Simulation summary

At the PET-MAD-S 1.6 (machine-learned potential) level, TaIr2Cu in I4/mmm shows a second-order elastic constant C44 of 129.2 GPa, a Poisson's ratio (Voigt–Reuss–Hill average) of 0.337, a longitudinal sound velocity v_l (polycrystalline) of 4.404 km/s, a transverse elastic wave velocity in the polycrystal of 2.183 km/s and a Debye temperature from elastic wave velocities of 298.5 K.
According to TM, Cd substituting for Ca (14-fold site) in Ca5MgGa2 in Fmmm (1 in 20) (remark: doubtful: it includes the strain energy of another functional's geometry) has a ΔE_sub of 0.18 eV.
According to r2SCAN+D3(BJ)-ATM, a neutral oxygen interstitial in Hf5S2Se6Te2 in P3m1 (relative to the pure elements, supercell of 45 atoms) (remark: doubtful: it includes the strain energy of another functional's geometry) has an E_f of -2.25 eV.
According to r2SCAN+D3(BJ), KNaZnSe2 in C2/c has a calculated smallest direct gap of 2.483 eV.
According to WC, Ta2Co3Ni3Al4 in I4/mmm has an electronic density of states near the Fermi level (within about 0.4 eV) of 0.673 states/eV per atom.
At the SCAN+rVV10 level, Te substituting for I in TlBr2I in P63/mmc (1 in 8) shows a net spin magnetization integrated over the cell of 1 Bohr magnetons and a maximum local spin moment of 0.462 Bohr magnetons.
According to PBEsol, LaIn3Bi2 in C2/c (remark: without LO-TO splitting) has a highest optical phonon frequency at Γ of 128 cm⁻¹.
At the vdW-DF2 level, a neutral titanium-site vacancy (next to 8 Ti) in Ti4Co3 in R-3 (supercell of 28 atoms) shows an electronic density of states near the Fermi level (within about 0.4 eV) of 1.191 states/eV per atom, a spin polarization near E_F of 12.14 %, a net spin magnetization integrated over the cell of 5.177 Bohr magnetons and a maximum local spin moment of 0.514 Bohr magnetons.
At the r2SCAN level, iodine replacing sulfur (next to 2 Hg, 1 Mg and 1 Zn) in Mg2Hg2ZnS5 in Cm (substituted fraction x = 1/15) shows an a of 13.49 Å, a lattice parameter b of 4.060 Å, a lattice constant c of 10.08 Å, a mean dopant-site bond length (CN = 4) of 2.954 Å and an atomic volume change ΔΩ/Ω_0 of 3.879 %.
In the lab, bulk SiTe (amorphous) shows an optical gap of 1.24 eV (mobility edge to mobility edge transition, pump-probe reflectivity). At the HSE06 level, a sheet of SiTe in R-3m (1 layer) shows a calculated VBM–CBM gap of 0.00 eV.
According to HSE06, zinc replacing platinum in PtPd3P in C2/m (substituted fraction x = 1/6) has a ΔE_sub of -0.28 eV.
At the r2SCAN level, Ca3Mg4La (110) in P4/mmm (film 8.3 angstroms in thickness) shows a WF of 3.18 eV.
According to rev-vdW-DF2, a neutral sulfur-site vacancy (site 1 of 3) in Cd4HgS3Te2 in Cm (relative to the pure elements, supercell of 30 atoms) (remark: doubtful: it includes the strain energy of another functional's geometry) has an E_f of 2.56 eV.
At the PBEsol level, a neutral cadmium antisite on the zinc site (site 1 of 2) in CdHg3Zn2S6 in Cm (relative to the pure elements, supercell of 36 atoms) shows an E_f of 0.19 eV.
At the HSE06 level, Co3RhCu4Al8 in Imm2 shows a calculated VBM–CBM gap of 0.00 eV.
According to PBEsol, Cs2NaFeH6 (11-20) in P-3m1 (film 12.3 angstroms in thickness) (remark: doubtful: the gap is so narrow that the bands may be crossed or inverted) has a calculated VBM–CBM gap of 0.12 eV.
At the PET-OMAD-S (machine-learned potential) level, palladium replacing ruthenium in YRuSi in P4/nmm (substituted fraction x = 1/8) shows a ΔE_sub of -0.19 eV.
According to r2SCAN, V8Co (110) in I4/mmm (film 12.3 angstroms in thickness) has a WF of 4.92 eV.
At the r2SCAN level, Rb2RhF6 (11-20) in P-3m1 (film 11.8 angstroms in thickness) shows a net magnetic moment μ of 0.11 μB per atom.
According to PET-OMAD-S (machine-learned potential), ruthenium replacing tantalum in anti-CdI2-type tantalum hemicarbide (substituted fraction x = 1/18) has a ΔE_sub of 1.61 eV.
At the r2SCAN level, P substituting for Ge (next to 2 Ge and 2 Si) in Sn2SiGe3 in Pmm2 (1 in 12) shows an a of 4.195 Å, a lattice parameter b of 12.71 Å, a lattice constant c of 5.856 Å, a mean dopant-site bond length (CN = 4) of 2.435 Å and an atomic volume change ΔΩ/Ω_0 of -0.305 %.
According to r2SCAN+rVV10, CoTeBr in C2/m has an enthalpy of formation of -0.42 eV atom⁻¹.
According to rev-vdW-DF2, a neutral tellurium antisite on the sulfur site (site 4 of 5) in Hf2Zr2S5Te3 in P1 (relative to the pure elements, supercell of 24 atoms) has an E_f of 1.55 eV.
At the PBEsol level, BiGaTeO6 in P312 shows an enthalpy of formation of -1.42 eV atom⁻¹.